Simulation summary

Task: estimate the r2SCAN+rVV10 result for the band of the O-C stretch of CH2 bonded to O and Ru (mixed with the wag of CH2 bonded to O and Ru; one mode per cell) at the reacting site after the step OMe* → H2C=O* + H* (earlier: OMe is adsorbed alone) on bare (0001)-oriented Ru (cell area 1.0 nm²) (remark: such values missed their lab check in r2SCAN+rVV10; the product may have lower forms).
Answer: harmonic frequency ω 925 cm⁻¹ and harmonic wavenumber after deuteration (H → D) 818 cm⁻¹

Task: estimate the PBE0-D4//rev-vdW-DF2 result for solid Mg2(C8H11N2)2(tBu)2 (C8H11N2 has SMILES CC(C)N=Cc1ccc[n-]1) (molecular crystal, space group P-1, 1 formula unit per primitive cell) (remark: the same calculation in rev-vdW-DF2 missed its lab check on differences between like compounds; melting and decomposition are ignored; this method overstates metal-organics' vapor pressures, on average over tenfold).
Answer: log10 of the 25 °C saturation vapor pressure in Pa -4.3, log10 of the 125 °C saturation vapor pressure in Pa 1.6, log10 of the 175 °C saturation vapor pressure in Pa 3.6, log10 of the 225 °C saturation vapor pressure in Pa 5.2 and temperature at which the vapour pressure of the solid reaches 1 Torr 410 K

Q: What does r2SCAN+rVV10 give for a shorted capacitor of tetragonal (P42/nmc) ZrO2 (100) between O-ended IrO2(100) electrodes (8 cation planes thick, clamped to the polar phase's lattice, pseudocubic indices, fourfold axis in the plane along the polar phase's long axis, rutile IrO2 strained to fit the film, single domain, at the narrower of its two interfaces) (remark: not checked against measurements; the film reconstructed here)?
A: The number of contacts per unit area between film O and electrode Ir atoms is 7.5 per nm², the shortest O(film)–Ir(electrode) distance is 1.96 Å, the mean contact distance d(O_film–Ir_electrode) is 1.99 Å, the number of contacts per unit area between film Zr and electrode O atoms is 10.0 per nm², the shortest Zr(film)–O(electrode) distance is 2.06 Å and the mean contact distance d(Zr_film–O_electrode) is 2.28 Å.

Task: estimate the PBEsol ΔSCF on r2SCAN+rVV10 geometries result for a C atom (in C16H40N4Ta; bonded to N and 3 C) of reacted Ta(NtBu)(NEt2)3 (turned into C16H40N4Ta (with H from the slab, on O)) on hydroxyl-covered monoclinic HfO2(-111) with OH densities of 2.3 nm⁻² (terminal) and 2.3 nm⁻² (bridging) (areal coverage of 0.57 per square nanometer) (remark: its lab check passed, but had no case like this; other products may be lower).
Answer: binding energy E_b of the carbon 1s level with respect to the vacuum level of the surface without adsorbates (calibrated to one measured line) 290.83 eV

Task: estimate the r2SCAN+rVV10 result for perovskite SrZrO3 with 6 Sn for Zr in 8 formula units (one quasi-random cell, stress-free, space group P21/m, pseudocubic axes a ≤ b ≤ c) (remark: not checked against measurements).
Answer: a 4.053 Å, unit cell parameter b 4.054 Å, c lattice parameter 4.054 Å, V/Z 66.63 Å³, mean interoctahedral B–X–B bond angle 157.9 deg and largest absolute difference between a cell angle and 90° 0.1 deg

Task: estimate the r2SCAN with half a core hole result for an O atom (neighbours Ga at 1.80 Å (which has 4 O), Zn at 1.89 Å (4 O), Zn at 1.98 Å (4 O)) in amorphous GaZnO_x (Ga/Zn = 1/5) (pristine structure from quench run 3, 1 eV line broadening, absolute energy scale set by the measured peak of ZnO) (remark: such values missed their lab check; a learned potential made the glass).
Answer: O K-edge XANES onset energy at σ = 0.25 Mb 532.12 eV, center of gravity of the O K-edge absorption from 528 to 548 eV 538.96 eV, O K-edge XANES peak energy (peak 1 of 2) 536.4 eV and energy position of oxygen K-edge XANES peak 2 of 2 544.5 eV

Task: estimate the DFT-HSE06 result for vacant O site near the boundary between non-crystalline HfO2 and non-crystalline SiO2 (1.5 Å from interface 1 on the amorphous SiO2 side) (remark: one site in one model; shallow levels aren't counted).
Answer: stable charge state at the VBM of amorphous HfO2 2 e and thermodynamically stable charge state for E_F at the a-HfO2 CBM 0.00 e

Task: estimate the rev-vdW-DF2 result for the loss of one Cl atom from adsorbed SiHCl3 to the Si/Ti-terminated Ti5Si3(0001) surface, leaving SiHCl2* and Cl* (remark: the saddle has no imaginary mode on a rigid slab; the program warned about an electronic state; the barrier may be too low, as DFT didn't follow the whole path; it probably has a faster way to split).
Answer: d_TS(Cl-Si), breaking bond 2.46 Å, net Bader charge on the adsorbate in the activated complex -1.29 e and zero-point energy correction to the forward activation energy 0.00 eV